r²SCAN run on amorphous 3:1:1 indium-gallium-zinc oxide, In atom (bonded to 4 O and 1 H; to 5 O without the defect; 2.20 Å from the defect) at an O vacancy holding one H (charge -1; as H on metal; the missing O was bonded to 2 In and 2 Zn; nearest metals Zn at 1.7 Å, In at 2.2 Å, Zn at 2.3 Å, In at 2.6 Å and Zn at 3.7 Å) (remark: such values missed their lab check, which had only other elements; a learned potential made the glass; it may ionize in a larger cell; metals trap two of the electrons, and in HSE06 such forms are almost never as stable as charge +1) finished: C_Q(¹¹⁵In) = 274 MHz, quadrupolar asymmetry = 0.76
r2SCAN+rVV10//rev-vdW-DF2 run on the reaction BHN(C(CH3)(NCH3))(CH3)* → Me-amd* + BH* on Co(0001), Me-amd: N,N'-dimethylacetamidinate (remark: not checked against measurements) finished: reaction energy with each species adsorbed separately = 0.46 eV
HSE run on zincblende GaAs (F-43m), Sn–As complex (Sn_{Ga}–As_{Ga}), charge 0, spin 1/2, about Cs symmetry, nucleus: As with 4 Ga at 2.44 to 2.45 Å, 5.56 Å from the atom with the most spin (remark: the isotropic part lacks core polarization; in a test radical the isotropic part was over 25% off the all-electron value) finished: A_iso(⁷⁵As) = 52.4 MHz, ⁷⁵As dipolar hyperfine coupling A_dip (A∥ = A_iso + 2A_dip) = 4.20 MHz
HSE run on monoclinic ZrO₂, Si–N complex (Si_{Zr}–N_{O}), charge 0, spin 1/2, on the O site with 4 Zr at a mean 2.21 Å, about C1 symmetry, nucleus: O with 1 Si at 1.65 Å and 2 Zr at 2.09 to 2.19 Å, 2.66 Å from the atom with the most spin (remark: this charge is never the stable one) finished: oxygen-17 hyperfine interaction tensor eigenvalue closest to zero = -3.11 MHz, ¹⁷O HFC principal value Aii (second largest in magnitude) = -3.18 MHz, oxygen-17 hyperfine interaction tensor eigenvalue farthest from zero = -13.9 MHz, core spin-polarisation contribution to A_iso(¹⁷O) = 2.63 MHz
transition-state theory with Eckart tunneling on ωB97M-V//ωB97X-D3(BJ) run on gas-phase abstraction Ir(EtCp)(CO)2 + O → Ir(cyclo[C(CHCH3)CHCHCHCH])(CO)2 + OH (remark: not checked against measurements; overstated, as the saddle lies below the reactants) finished: common logarithm of the high-pressure limiting rate coefficient in cm³ molecule⁻¹ s⁻¹ at 100 °C = -9.5, common logarithm of the high-pressure limiting rate coefficient in cm³ molecule⁻¹ s⁻¹ at 200 °C = -9.9, common logarithm of the high-pressure limiting rate coefficient in cm³ molecule⁻¹ s⁻¹ at 300 °C = -10.2, common logarithm of the high-pressure limiting rate coefficient in cm³ molecule⁻¹ s⁻¹ at 400 °C = -10.5
r2SCAN+rVV10 run on amorphous phase of InGaZnO₄, reaction Zn-O + H2 → Zn-H + H-O of one molecule with one Zn-O bond, at one 1.99 Å bond picked for a low product, with the attacked Zn bonded to 4 O, and the leaving O to 1 Ga, 1 Zn and 1 In at angles of 100° and 116° to the bond, at the transition state (remark: a learned potential made the glass; other bonds change too; reducing the cations instead may be far more favourable) finished: imaginary frequency (rest of the glass fixed) = 203 cm^-1, internuclear distance r between the attacked zinc and the leaving oxygen = 2.49 Å, Zn–H distance (attacked atom to the molecule's attacking atom) = 1.99 Å, H(attacking)–H(transferred) distance = 0.76 Å, O···H distance (leaving atom to transferred atom) = 1.99 Å
PBEsol on HSE06 geometries run on wurtzite AlN, O–C complex (O_{N}–C_{N}), charge -1, spin 1/2, about Cs symmetry, nucleus: C with 4 Al at 1.89 to 1.90 Å, part of the defect, 3.57 Å from the atom with the most spin (remark: this charge is never the stable one) finished: spin-up minus spin-down electron count in the atom's Voronoi cell = 0.005 electrons
RPBE on rescaled r2SCAN geometries run on Cu (Fm-3m), Mn-P pair (Mn on Cu's site and P on Cu's site), 108-site supercell, 3.59 Å apart, on lattice sites 3.57 Å apart, sharing 4 host neighbours (remark: the same calculation in r2SCAN missed its lab check on indium's pairs in Cu and Ag) finished: pair binding energy (positive when binding is favorable) = -0.017 eV
GGA-PBEsol run on antipolar Pbca-ZrO₂ with 6.25% of the host cations replaced by gallium and 1.56% of the oxygen sites left vacant to compensate, epitaxially strained to the (001) plane of the polar phase at +2% biaxial strain, in its own lowest-energy orientation, single Zr₃₀Ga₂O₆₃ SQS (remark: not checked against measurements) finished: relative energy (polar Pca2_1 film = 0) = 1.4 meV per formula unit
HSE run on beta-Ga₂O₃, Cr-for-Ga substitution, octahedral Ga site, charge state +1, 2 unpaired electrons (remark: its small supercell probably lowers the symmetry) finished: smallest eigenvalue of the on-site force-constant matrix of Cr = 22.6 eV/Å², Cr self-force constant in the principal direction of intermediate stiffness = 23.4 eV/Å², largest eigenvalue of the on-site force-constant matrix of Cr = 26.8 eV/Å²
rev-vdW-DF2 run on elementary step HCOOH* → CHOH* + O* on EtCp-covered Ir(111) (1.9 EtCp nm⁻²), cell cross-section 1.61 nm^2 (remark: this method missed its lab check on clean surfaces' barriers) finished: forward activation barrier from the adsorbed reactant = 0.80 eV, reverse activation barrier from the separately adsorbed products = 0.61 eV
one-shot HSE06 on r2SCAN+rVV10 orbitals and geometries run on anatase TiO₂ (101) (bulk I41/amd, free-standing slab, 6 cation layers), dopants in the second cation layer: 1 Hf for Ti in a bare 2×1 cell of 39 Å² (remark: not checked against measurements; the k-mesh can miss a band edge) finished: depth of the valence band maximum below the vacuum level of the face near the dopants = 8.47 eV, ionization energy at the surface far from the dopants = 8.38 eV
r2SCAN+rVV10 run on diamond(100)-(2×1) surface whose dimer atoms each carry one F, etch step (*C)2(*CF)CF + F(g) → (*C)(*CF)CF2 + *C• (F• breaking the C-C back bond), 1.01 nm^2 surface supercell finished: transition-state Bader charge of the reacting F atom = -0.43 e
HSE run on 4H-SiC, Ti–Cl complex (Ti_{Si}–Cl_{C}), 4H polytype, charge +2, spin 1/2, on the quasi-cubic site of C and the quasi-cubic site of Si, about Cs symmetry, nucleus: C with 4 Si at 1.86 to 1.89 Å, 4.02 Å from the atom with the most spin, mean of 2 alike finished: A(¹³C) principal value (smallest in magnitude) = 11.7 MHz, A(¹³C) principal value (second largest in magnitude) = 11.9 MHz, ¹³C hyperfine principal value Azz (largest in magnitude) = 14.8 MHz, core spin-polarisation contribution to the ¹³C Fermi contact term = -0.65 MHz
r²SCAN run on amorphous In-Ga-Zn oxide (In:Ga:Zn = 1:1:2), O atom (bonded to 2 Ga and 1 Zn; 3.39 Å from the defect) at an O vacancy holding two H (charge +2; as one H on metal and a hydroxyl; the missing O was bonded to 1 Ga and 2 Zn; nearest metals Ga at 1.9 Å, Zn at 2.0 Å, Zn at 2.5 Å, Ga at 3.3 Å and Zn at 3.4 Å) (remark: not checked against measurements; a learned potential made the glass; without the cell's charged background, about 0.2 eV higher per unit of positive charge; with the core hole its sign may differ) finished: initial-state O 1s binding energy relative to the average for oxygen in the defect-free film = 1.02 eV, O 1s binding energy shift in the initial-state approximation, relative to the same atom without the defect = 0.69 eV
optB88-vdW on rev-vdW-DF2 geometries run on bare (001) surface of the monoclinic polymorph of HfO₂, ordered monolayer of the carboxylic acid C13H10O2 (R-COOH → RCOO* + H*, R = biphenyl-4-yl, H* on a surface anion), packing density 3.79 molecules/nm², 2 per supercell (remark: this kind of calculation missed its lab check; such changes were mostly too negative; the surface may rebuild to a lower form; includes a rearrangement of the surface) finished: work function shift ΔΦ on coating (vacuum-level step, excluding band bending) = -2.46 eV